We ran DFT (PBEsol) on C1 Hf5 N2 P2 (space group Cm) (remark: doubtful: it includes the strain energy of another functional's geometry) and found that its Hf5CN4–Hf5CP4 mixing energy (I4/m endmembers as reference) is 201.7 meV/atom.